DFT-LDA predicts that a (100)-oriented surface of InGa2P3 (Imm2, no. 44) (7.9 Å thick film) (remark: doubtful: it includes the strain energy of another functional's geometry) has an E_surf of 0.92 J/m2.

r2SCAN meta-GGA predicts that a (001)-oriented surface of fcc La (10.3 Å thick film) has an E_surf of 0.76 J/m2.

PET-MAD-S 1.6 (machine-learned potential) gives the (100) surface of LaScGe (I4/mmm) (8.6 Å film) an E_surf of 1.18 J/m2.

PET-OMat-S (machine-learned potential) gives a (100)-oriented surface of HfNb3Ti2C6 (C2/m, no. 12) (13.3 Å thick film) an E_surf of 1.48 J/m2.

GGA-PBE gives a (010)-oriented surface of ordered Hf0.5Zr0.5O2 (Pmmn, no. 59) (7.1 Å thick film) (remark: doubtful: it includes the strain energy of another functional's geometry) an E_surf of 1.02 J/m2.

PET-OMat-S (machine-learned potential) gives a (010)-oriented surface of ordered Mg0.75Zn0.25O (C2/m, no. 12) (7.5 Å thick film) an E_surf of 1.93 J/m2.

DFT-LDA gives a (010)-oriented surface of PtNiGeSi (Pmc2_1, no. 26) (11.8 Å thick film) an E_surf of 2.22 J/m2.

PET-OMat-S (machine-learned potential) predicts that a (110)-oriented surface of rock-salt InSe (8.4 Å thick film) has an E_surf of 0.19 J/m2.

GGA-PBE predicts that a (001)-oriented surface of r-TiAl2 (6.1 Å thick film) has an E_surf of 1.58 J/m2.

GGA-PBE predicts that a (111)-oriented surface of Tl2SnCl6 (Fm-3m, no. 225) (11.9 Å thick film) has an E_surf of 0.02 J/m2.

r2SCAN meta-GGA predicts that the (001) surface of epsilon-FeSi (P213) (6.6 Å film) (remark: doubtful: it includes the strain energy of another functional's geometry) has an E_surf of 2.71 J/m2.

In the lab, InP (F-43m) shows a surface energy of 0.86 J/m² ((110) face, fracture surface energy). MACE-MPA-0+D3(BJ) (machine-learned potential) gives the (11-20) surface of wurtzite InP (P63mc) (4.2 Å film) an E_surf of 0.65 J/m2.

GGA-PBEsol gives a (010)-oriented surface of AlGa2As3 (Cmc2_1, no. 36) (10.4 Å thick film) an E_surf of 0.63 J/m2.

GGA-PBEsol gives a (010)-oriented surface of HfRuTiN3 (Imm2, no. 44) (4.1 Å thick film) an E_surf of 1.56 J/m2.

PET-MAD-S 1.6 (machine-learned potential) predicts that the (11-20) surface of In2PBi (R3m) (4.4 Å film) has an E_surf of 0.34 J/m2.

GGA-PBEsol gives a (11-20)-oriented surface of CdGeN2 (P3m1, no. 156) (8.2 Å thick film) an E_surf of 0.70 J/m2.